Calculations on AgNi5 (P4/mmm) (on the lattice of Ni5Cu) with GGA-PBEsol yield a DOS near EF (about ±0.2 eV) of 1.394 states/eV per atom, a degree of spin polarisation around EF of -73.00 % and a maximum site-projected spin moment of 0.654 μ_B.

Calculations on IrHf3Zr2 (R-3m) with HSE yield a DOS near EF (about ±0.2 eV) of 0.855 states/eV per atom.

Calculations on Ga3InAsSb3 (P3m1) (on the lattice of InGa3PSb3) with revTPSS yield a DOS near EF (about ±0.2 eV) of 0.060 states/eV per atom.

With optB88-vdW, we obtain for Ba2RhPd (R3m) a DOS near EF (about ±0.2 eV) of 0.645 states/eV per atom and an avg. Fermi velocity vF of 2.716 10⁵ m/s.

With WC, we obtain for PtRh2Ru3 (P3m1) a DOS near EF (about ±0.2 eV) of 1.135 states/eV per atom.

Calculations on AlAu2Mg (P4/mmm) with r²SCAN+SOC yield a DOS near EF (about ±0.2 eV) of 0.239 states/eV per atom and an avg. Fermi velocity vF of 11.48 10⁵ m/s.

Calculations on InMg3Ni2Rh2 (Fmmm) with HSE yield a DOS near EF (about ±0.2 eV) of 0.173 states/eV per atom.

Calculations on In2NAs (P3m1) (+1.5% biaxial strain in the (10-10) plane) with GGA-PBEsol yield a DOS near EF (about ±0.2 eV) of 0.203 states/eV per atom, an avg. Fermi velocity vF of 3.494 10⁵ m/s, a Drude ħω_p (rms average over x, y and z) of 2.365 eV, a direction-averaged ρλ of 44.18 10⁻¹⁶ Ω m², a total energy per atom referenced to zero strain of 3.806 meV per atom and a mean in-plane normal stress in the tension-positive convention of 1.815 GPa.

With HSE, we obtain for GaCdRhIr (F-43m) a DOS near EF (about ±0.2 eV) of 0.236 states/eV per atom and an avg. Fermi velocity vF of 9.742 10⁵ m/s.

Calculations on Sn4Ni3 (C2/m) (at 5 GPa) with GGA-PBEsol yield a DOS near EF (about ±0.2 eV) of 0.388 states/eV per atom.

With GGA-PBEsol, we obtain for Ir2WSi2 (P-3m1) a DOS near EF (about ±0.2 eV) of 0.717 states/eV per atom, a Voigt–Reuss–Hill shear modulus of 66.00 GPa, a Young's modulus E in the Hill approximation of 181.5 GPa, a C11 of 372.6 GPa, a C12 of 189.7 GPa and a C13 of 191.0 GPa.

With GGA-PBEsol, we obtain for CuAgAu2 (P4/mmm) a DOS near EF (about ±0.2 eV) of 0.289 states/eV per atom, an avg. Fermi velocity vF of 10.55 10⁵ m/s, a Voigt–Reuss–Hill shear modulus of 33.95 GPa, a Young's modulus E in the Hill approximation of 95.02 GPa, a C11 of 189.9 GPa and a C12 of 130.3 GPa.

Calculations on IrLaBa (P3m1) with vdW-DF-C09 (remark: doubtful: it relaxed to a cell whose proportions differ from the given one's by over 8%) yield a DOS near EF (about ±0.2 eV) of 0.403 states/eV per atom and an avg. Fermi velocity vF of 3.937 10⁵ m/s.

With LDA, we obtain for W2NiCoAs4 (P-3m1) (on the lattice of CoNiW2P4) a DOS near EF (about ±0.2 eV) of 0.286 states/eV per atom.

With GGA-PBEsol, we obtain for HfRh2Pt (P4/mmm) (on the lattice of HfRh2Ni) a DOS near EF (about ±0.2 eV) of 0.547 states/eV per atom and an avg. Fermi velocity vF of 5.403 10⁵ m/s.

Calculations on Zn4SeTe3 (Cmmm) with r²SCAN+SOC yield a DOS near EF (about ±0.2 eV) of 0.367 states/eV per atom.

With r²SCAN+rVV10, we obtain for CuNiSr2P2 (P-6m2) a DOS near EF (about ±0.2 eV) of 0.358 states/eV per atom.

With MS-B86bl, we obtain for AuRb2Br3Cl (Amm2) a DOS near EF (about ±0.2 eV) of 0.489 states/eV per atom.

With HISS, we obtain for Tm2In (P63/mmc) (remark: doubtful: the cells may be in different spin or electronic states, so their differences needn't come from the stated change) a DOS near EF (about ±0.2 eV) of 0.527 states/eV per atom, a degree of spin polarisation around EF of -29.37 % and a maximum site-projected spin moment of 1.135 μ_B.

Calculations on RuNbB (P-62m) with LDA yield a DOS near EF (about ±0.2 eV) of 0.629 states/eV per atom.

Calculations on LuY3B4 (Cm) (+0.8% biaxial strain in the (001) plane) with r²SCAN+SOC yield a DOS near EF (about ±0.2 eV) of 0.585 states/eV per atom.

Calculations on NiZr3O (Cmcm) (+1.5% biaxial strain in the (010) plane, other dimensions held) with GGA-PBEsol yield a DOS near EF (about ±0.2 eV) of 0.682 states/eV per atom, a total energy per atom referenced to zero strain of 8.384 meV per atom and a mean in-plane normal stress in the tension-positive convention of 5.481 GPa.

With HSE, we obtain for In2AgCa3 (P4/mmm) (remark: doubtful) a DOS near EF (about ±0.2 eV) of 0.405 states/eV per atom.

With GGA-PBEsol, we obtain for CuSrSi (P-6m2) (on the lattice of SrGaSi) a DOS near EF (about ±0.2 eV) of 0.631 states/eV per atom, an avg. Fermi velocity vF of 4.678 10⁵ m/s, a Drude ħω_p (rms average over x, y and z) of 4.683 eV, a Drude plasma frequency for light polarized in the basal plane of 5.532 eV, a c-axis Drude plasma frequency of 2.143 eV and a direction-averaged ρλ of 14.17 10⁻¹⁶ Ω m².